Simulation summary

With r2SCAN, we obtain for Ga2 V1 Zr6 (space group P-62m, #189) (remark: doubtful: it relaxed to a cell whose proportions differ from the given one's by over 8%) a ΔEf of -0.3 eV/atom.

Calculations on Lu2 Sc4 Si1 Zn5 (space group C2/m, #12) with MACE-MPA-0 (machine-learned potential) yield an incompressibility of 67 GPa.

With r2SCAN, we obtain for Cr4Rh4Ni5 (space group I4/m) a mean atomic volume of 12 Å^3/atom.

Calculations on the (11-20) surface of Hg2Zn2SeTe3 (space group P3m1) (4.4 Å film) with HSE06 yield a calculated direct band gap of 2.706 eV.

Calculations on neutral Li in an interstitial position in Nb1 Se6 Te2 W3 (space group Pm, #6) (supercell size: 24 atoms) with r2SCAN (remark: doubtful: the cells may differ in a second way, such as a distortion that only some of them made, so their differences needn't come from the stated change) yield a density of states N(E) averaged over approximately EF ± 0.4 eV of 0.199 states/eV per atom.

Calculations on Sn substituting for Ir in NaMgIrH6 (space group F-43m) (1 in 4) with HSE06 yield a ΔE_sub of 7.1 eV.

Calculations on Sn substituting for Nb (site 1 of 3) in 4H-NbSe2 (space group P-6m2) (1 in 16) with PET-MAD-S 1.6 (machine-learned potential) (remark: doubtful: it includes the strain energy of another functional's geometry) yield a ΔE_sub of 3.2 eV.

With MACE-MPA-0 (machine-learned potential), we obtain for Co1 Fe1 P2 Pd2 (space group P-4m2, #115) a mean atomic volume of 13 Å^3/atom.

With HSE06, we obtain for the (001) surface of MoAl2 (space group Cmcm) (11.0 Å film) a density of states N(E) averaged over approximately EF ± 0.2 eV of 0.424 states/eV per atom.

With r2SCAN, we obtain for a neutral Zn-on-Ga antisite (site 3 of 3) in Ba2 Ga4 Ge3 Zn1 (space group P-4m2, #115) (supercell size: 30 atoms) a density of states N(E) averaged over approximately EF ± 0.4 eV of 0.282 states/eV per atom.

With r2SCAN, we obtain for S substituting for C (site 2 of 3) in Zr8C5N3 (space group R-3m) (1 in 10) a density of states N(E) averaged over approximately EF ± 0.4 eV of 0.253 states/eV per atom.

Calculations on V5W3Pd4 (space group I4mm) with vdW-DF2 yield a density of states N(E) averaged over approximately EF ± 0.4 eV of 0.839 states/eV per atom.

Calculations on a neutral H interstitial in YPd7 (space group Fm-3m) (32-atom cell, Pd-rich) with PBEsol yield an E_form of -0.5 eV.

Calculations on a neutral S vacancy defect (site 3 of 3) in Ni1 S8 Zr4 (space group C2/m, #12) (supercell size: 26 atoms) with r2SCAN yield an average outward breathing displacement of the defect's nearest neighbours of 0.240 Å and a maximum host-atom displacement of 0.366 Å.

With PBEsol, we obtain for Cl3 Cs1 Ga1 (space group P-1, #2) a shear sound speed (polycrystalline) of 0.982 km/s and an elastic Debye temperature θD of 101.3 K.

With HSE06, we obtain for a Ca atom occupying a Rb lattice site (10-fold site) in As2 Rb3 (space group C2/c, #15) (on 1 of 18 sublattice sites) a density of states N(E) averaged over approximately EF ± 0.4 eV of 0.628 states/eV per atom.

With r2SCAN+SOC, we obtain for the (10-10) surface of Ag5Cu4 (space group P-3m1) (9.6 Å film) a work function φ of 4.3 eV.

Calculations on the (100) surface of LaO2 (space group Immm) (11.1 Å film) with HSE12+SOC yield a calculated direct band gap of 2.897 eV.

With PET-MAD-S 1.6 (machine-learned potential), we obtain for a Cl atom occupying a Se lattice site in Cd2 S2 Se1 Sn1 (space group P3m1, #156) (on 1 of 4 sublattice sites) a ΔE_sub of -0.8 eV.

Calculations on As1 Ba1 Ca1 Cd1 P1 (space group Cmc21, #36) with r2SCAN yield an electron effective mass of 0.36 m0.

Calculations on Sn1 Zr2 (space group I4/mcm, #140) with PBEsol yield a min. optical phonon freq. at Γ (imag. as negative) of 72.59 cm⁻¹.

With r2SCAN, we obtain for a (100)-oriented In1 O4 P1 surface (space group I-4, #82) (film thickness 5.2 Å) (remark: doubtful: it includes the strain energy of another functional's geometry) a surface energy of 0.3 J/m².

With r2SCAN, we obtain for InAl3O6 (space group Cm) a mean nearest-neighbour (NN) distance of aluminum for a coordination number of 6 of 2.003 Å.

Calculations on a (010)-oriented Cd2 O1 Rb2 Se2 surface (space group C2/m, #12) (film thickness 4.3 Å) with r2SCAN+D4 yield a calculated VBM–CBM gap of 1.8 eV.

Calculations on perovskite KTaO3 with rSCAN yield a calculated largest spacing between adjacent energy levels near the Fermi level of 2.278 eV and a calculated E_gap (HOMO-LUMO) of 2.278 eV. Experimentally, it has a band gap of 3.5 eV (perovskite, approximate).

With MS-B86bl, we obtain for an Au atom occupying a Mg lattice site in Ag1 In1 Mg2 Se4 (space group I-42m, #121) (x_Au = 10%) a net spin magnetic moment per cell of 0.998 μB and a highest spin magnetic moment among all atomic sites of 0.209 μB.

With MVS, we obtain for a (001)-oriented Al1 Ni4 surface (space group I4/m, #87) (film thickness 3.5 Å) a density of states N(E) averaged over approximately EF ± 0.2 eV of 1.500 states/eV per atom.

Calculations on a Rh atom occupying a vanadium lattice site in VO2(R) (on 1 of 8 sublattice sites) with r2SCAN-L (remark: doubtful: it includes the strain energy of another functional's geometry) yield a ΔE_sub of 4.4 eV.

Calculations on a neutral La vacancy defect in Co1 La1 (space group P63/mmc, #194) (supercell size: 32 atoms) with PBEsol+DMFT yield a largest long-lived d-shell local moment in the paramagnetic state of 0.456 μB and a highest instantaneous on-site magnetic moment of the d electrons of 1.500 μB.

Calculations on a Se atom occupying a Br lattice site (next to 3 Sc and 1 Y) in B1 Br5 Sc2 Y2 (space group C2/m, #12) (on 1 of 15 sublattice sites) with PBEsol yield a ΔE_sub of -0.1 eV.

Calculations on a (100)-oriented Nb2 Se1 surface (space group C2/m, #12) (film thickness 13.9 Å) with MS0 yield a calculated VBM–CBM gap of 0.0 eV.

Calculations on a film, in (110) orientation, of Ag1 Au8 (roughly 12 Å in thickness, corresponding to a {100} face of the cubic parent) with r2SCAN yield a work function φ of 5.0 eV.